HSE06 predicts that the (100) surface of Sr3Ga4 (Immm) (8.6 Å film) has a workfunction of 3.0 eV.